DFT results

When ZnNiTe (space group R3m) is calculated with r2SCAN+rVV10, the mean Bader basin volume (Zn) is 12.5 Å³, the mean Bader basin volume (Ni) is 12.3 Å³ and the mean Bader basin volume (Te) is 33.0 Å³.
When Ni4IrZn3 (space group Pmma) is calculated with r2SCAN, the mean Bader basin volume (Ni) is 11.3 Å³, the mean Bader basin volume (Ir) is 17.0 Å³ and the mean Bader basin volume (Zn) is 10.9 Å³.
We ran r2SCAN on LaRh3Ge2 (space group P6/mmm) and found that its mean Bader basin volume (La) is 21.0 Å³, its mean Bader basin volume (Rh) is 18.5 Å³ and its mean Bader basin volume (Ge) is 14.3 Å³.
We ran r2SCAN on Pt2NiAl (space group No. 225) and found that its mean Bader basin volume (Pt) is 19.8 Å³, its mean Bader basin volume (Ni) is 10.0 Å³ and its mean Bader basin volume (Al) is 4.7 Å³.